Compound, Space group, System, Functional, Lowest optical phonon at the zone centre (negative if imaginary) [cm⁻¹]
Ge₅SSeTe₃, Cm, -2% (001) biaxial strain, hybrid DFT (HSE06), 42.20
calcium molybdenum oxide Ca₂MoO₅, C2, under 3 GPa, DFT-PBEsol, 157.6